Formula, Symmetry, Case, Method, Remark, Result
SrCaIn2Al2Te5Se3, P1, -, PET-MAD-S 1.6+D3(BJ) (machine-learned potential), -, cell volume per atom 31.4 Å^3/atom
NaLiMgCoF6, R3, -, MACE-MPA-0 (machine-learned potential), -, bulk modulus B 66 GPa
Tl2CdMnF6, "Fm-3m, No. 225", -, DD-RSH-CAM, -, computed largest eigenvalue gap in the neighborhood of the Fermi level 5.989 eV; computed E_LUMO − E_HOMO 5.989 eV; highest spin moment of any atom 4.707 μB
In5AlAs4Sb2, "P1, No. 1", "neutral V(As) center (site 4 of 4), 24-site supercell, all Δμ = 0 relative to the elemental phases", HSE06 hybrid DFT, doubtful: it includes the strain energy of another functional's geometry, formation enthalpy 3.12 eV